DFT results

Task: estimate the r2SCAN with HSE06 band edges result for Pt3Zn on Si(110) (remark: this method failed its lab check).
Answer: electron barrier 0.79 eV and hole barrier 0.33 eV

Task: estimate the r2SCAN with HSE06 band edges result for Ba deposited on In$_2$AsP (001) (remark: this method failed a lab check: a barrier's change between two contacts on one III–V crystal; this method failed a lab check: a barrier's change between two nitrides or other such compounds on Si or Ge).
Answer: electron barrier -0.26 eV and hole barrier 1.01 eV

Task: estimate the r2SCAN+rVV10 with HSE06 band edges result for tetragonal PtS (101) with a hexagonal WC (11$\bar{2}$0) overlayer (remark: this method failed a lab check: a barrier's change between two metals on one substrate).
Answer: electron barrier 0.68 eV and hole barrier 0.89 eV

Q: What does r2SCAN+rVV10 with HSE06 band edges give for monoclinic MgV$_2$O$_6$ (001) with a cubic ScPd$_3$ (110) overlayer (remark: this method failed a lab check: a barrier's change between two metals on one substrate)?
A: The electron barrier is 0.55 eV and the hole barrier is 3.43 eV.